DFT-r2SCAN gives a Zn atom (bonded to 4 O; 2.60 Å from the defect) at interstitial H (charge -1; as a hydroxyl; nearest metals Zn at 2.4 Å, Zn at 2.5 Å, Zn at 2.6 Å, Zn at 2.6 Å and Ga at 3.2 Å) in amorphous gallium-zinc oxide (1:2 Ga:Zn) (remark: not checked against measurements; a learned potential made the glass; metals trap two of the electrons, and in HSE06 such forms are almost never as stable as charge +1; includes a lasting rearrangement of the glass; without the cell's charged background, about 0.2 eV higher per unit of positive charge; with the core hole its sign may differ) a Zn 1s XPS binding energy shift (initial-state approximation) referenced to the mean of all Zn sites in the defect-free film of -0.02 eV and an initial-state zinc 1s core-electron binding energy minus that of the same atom without the defect of 0.54 eV.
DFT-r2SCAN predicts that a Zn atom (bonded to 4 O; 3.78 Å from the defect) at two interstitial H from a split H2 (charge 0; as one H on metal and a hydroxyl; the metals nearest to either H are Zn at 1.6 Å, Zn at 2.4 Å, Zn at 2.4 Å, Zn at 2.5 Å and In at 2.6 Å) in amorphous indium-zinc oxide (1:2 In:Zn) (remark: not checked against measurements; a learned potential made the glass; with the core hole its sign may differ) has a Zn 1s XPS binding energy shift (initial-state approximation) referenced to the mean of all Zn sites in the defect-free film of 0.21 eV and an initial-state zinc 1s core-electron binding energy minus that of the same atom without the defect of 0.08 eV.
DFT-r2SCAN gives a Zn atom (bonded to 5 O; 3.26 Å from the defect) at an O vacancy with one H 2.1 Å away (charge -1; as H on metal; the missing O was bonded to 1 In, 1 Ga and 1 Zn; the metals nearest to the vacant site are Zn at 1.5 Å, Ga at 1.6 Å, In at 2.4 Å, Ga at 3.1 Å and Zn at 3.3 Å) in amorphous indium gallium zinc oxide with an atomic ratio of In:Ga:Zn = 1:3:2 (remark: not checked against measurements; a learned potential made the glass; the structure isn't a minimum in HSE06; metals trap two of the electrons, and in HSE06 such forms are almost never as stable as charge +1; without the cell's charged background, about 0.2 eV higher per unit of positive charge; with the core hole its sign may differ) a Zn 1s XPS binding energy shift (initial-state approximation) referenced to the mean of all Zn sites in the defect-free film of -0.13 eV and an initial-state zinc 1s core-electron binding energy minus that of the same atom without the defect of -0.07 eV.
DFT-r2SCAN predicts that a Zn atom (bonded to 4 O; to 5 O without the defect; 3.70 Å from the defect) at an O vacancy holding two H (charge 0; as two H on metals; the missing O was bonded to 2 In and 2 Zn; nearest metals In at 2.0 Å, Zn at 2.0 Å, Zn at 2.2 Å, In at 2.7 Å and Ga at 3.3 Å) in amorphous InGaZnO4 (cooled at 3 K/ps) (remark: not checked against measurements; a learned potential made the glass; with the core hole its sign may differ) has a Zn 1s XPS binding energy shift (initial-state approximation) referenced to the mean of all Zn sites in the defect-free film of 0.15 eV and an initial-state zinc 1s core-electron binding energy minus that of the same atom without the defect of 0.31 eV.
DFT-r2SCAN predicts that a Zn atom (bonded to 4 O; 3.83 Å from the defect) at an O vacancy holding one H (charge -1; as H on metal; the missing O was bonded to 1 Ga and 3 Zn; nearest metals Ga at 1.7 Å, Zn at 1.8 Å, Zn at 2.3 Å, Zn at 2.6 Å and Zn at 3.1 Å) in amorphous gallium-zinc oxide (1:5 Ga:Zn) (remark: not checked against measurements; a learned potential made the glass; it may ionize in a larger cell; metals trap two of the electrons, and in HSE06 such forms are almost never as stable as charge +1; without the cell's charged background, about 0.2 eV higher per unit of positive charge; with the core hole its sign may differ) has a Zn 1s XPS binding energy shift (initial-state approximation) referenced to the mean of all Zn sites in the defect-free film of 0.29 eV and an initial-state zinc 1s core-electron binding energy minus that of the same atom without the defect of -0.07 eV.
DFT-r2SCAN predicts that a Zn atom (bonded to 3 O; 3.45 Å from the defect) at an O vacancy (charge +2; the missing O was bonded to 4 Zn; nearest metals Zn at 1.9 Å, Zn at 2.2 Å, Zn at 2.5 Å, Zn at 2.5 Å and Zn at 3.3 Å) in amorphous indium-zinc oxide (1:5 In:Zn) (remark: not checked against measurements; a learned potential made the glass; without the cell's charged background, about 0.2 eV higher per unit of positive charge; with the core hole its sign may differ) has a Zn 1s XPS binding energy shift (initial-state approximation) referenced to the mean of all Zn sites in the defect-free film of 1.18 eV and an initial-state zinc 1s core-electron binding energy minus that of the same atom without the defect of 0.11 eV.
DFT-r2SCAN predicts that a Zn atom (bonded to 4 O; 3.96 Å from the defect) at an O vacancy with one H 2.7 Å away (charge -1; as H on metal; the missing O was bonded to 1 In, 1 Ga and 1 Zn; the metals nearest to the vacant site are Zn at 1.8 Å, In at 1.8 Å, In at 2.8 Å, In at 2.9 Å and Ga at 3.1 Å) in amorphous indium gallium zinc oxide with an atomic ratio of In:Ga:Zn = 4:2:3 (remark: not checked against measurements; a learned potential made the glass; metals trap two of the electrons, and in HSE06 such forms are almost never as stable as charge +1; without the cell's charged background, about 0.2 eV higher per unit of positive charge; with the core hole its sign may differ) has a Zn 1s XPS binding energy shift (initial-state approximation) referenced to the mean of all Zn sites in the defect-free film of -0.07 eV and an initial-state zinc 1s core-electron binding energy minus that of the same atom without the defect of -0.03 eV.
DFT-r2SCAN predicts that a Zn atom (neighbours O at 1.89, 1.93 and 1.96 Å; nearest metal Ga at 3.12 Å) in amorphous In-Ga-Zn oxide (In:Ga:Zn = 3:1:1) (defect-free, quenched sample 8) (remark: not checked against measurements; a learned potential made the glass) has a Zn 1s XPS binding energy shift (initial-state approximation) referenced to the mean of all Zn sites in the defect-free film of 0.82 eV.
DFT-r2SCAN gives a Zn atom (bonded to 3 O and 1 H; to 5 O without the defect; 1.80 Å from the defect) at two interstitial H from a split H2 (charge 0; as one H on metal and a hydroxyl; the metals nearest to either H are Zn at 1.7 Å, Zn at 1.8 Å, Ga at 2.3 Å, Zn at 2.5 Å and In at 2.7 Å) in amorphous indium gallium zinc oxide with an atomic ratio of In:Ga:Zn = 1:3:6 (remark: not checked against measurements; a learned potential made the glass; with the core hole its sign may differ) a Zn 1s XPS binding energy shift (initial-state approximation) referenced to the mean of all Zn sites in the defect-free film of 0.59 eV and an initial-state zinc 1s core-electron binding energy minus that of the same atom without the defect of 0.48 eV.
DFT-r2SCAN gives a Zn atom (bonded to 4 O; 2.94 Å from the defect) at interstitial H (charge -1; as a hydroxyl; nearest metals In at 2.6 Å, Zn at 2.7 Å, In at 2.7 Å, Zn at 2.9 Å and Zn at 2.9 Å) in amorphous indium-zinc oxide (1:3 In:Zn) (remark: not checked against measurements; a learned potential made the glass; it may ionize in a larger cell; metals trap two of the electrons, and in HSE06 such forms are almost never as stable as charge +1; includes a lasting rearrangement of the glass; without the cell's charged background, about 0.2 eV higher per unit of positive charge; with the core hole its sign may differ) a Zn 1s XPS binding energy shift (initial-state approximation) referenced to the mean of all Zn sites in the defect-free film of -0.22 eV and an initial-state zinc 1s core-electron binding energy minus that of the same atom without the defect of -0.07 eV.
DFT-r2SCAN predicts that a Zn atom (bonded to 4 O; to 5 O without the defect; 2.28 Å from the defect) at an O vacancy (charge +2; the missing O was bonded to 2 Ga and 2 Zn; nearest metals Ga at 1.9 Å, Zn at 2.2 Å, Zn at 2.3 Å, Ga at 3.3 Å and Zn at 3.6 Å) in amorphous gallium-zinc oxide (1:1 Ga:Zn) (remark: not checked against measurements; a learned potential made the glass; includes a lasting rearrangement of the glass; without the cell's charged background, about 0.2 eV higher per unit of positive charge; with the core hole its sign may differ) has a Zn 1s XPS binding energy shift (initial-state approximation) referenced to the mean of all Zn sites in the defect-free film of 0.08 eV and an initial-state zinc 1s core-electron binding energy minus that of the same atom without the defect of 0.30 eV.
DFT-r2SCAN gives a Zn atom (bonded to 4 O; 3.28 Å from the defect) at interstitial H (charge -1; as H on metal; nearest metals Ga at 1.7 Å, In at 1.9 Å, Ga at 2.8 Å, Ga at 3.0 Å and Ga at 3.0 Å) in amorphous In-Ga-Zn oxide (In:Ga:Zn = 2:3:1) (remark: not checked against measurements; a learned potential made the glass; usually not the lowest form at this charge; without the cell's charged background, about 0.2 eV higher per unit of positive charge; with the core hole its sign may differ) a Zn 1s XPS binding energy shift (initial-state approximation) referenced to the mean of all Zn sites in the defect-free film of -0.14 eV and an initial-state zinc 1s core-electron binding energy minus that of the same atom without the defect of 0.04 eV.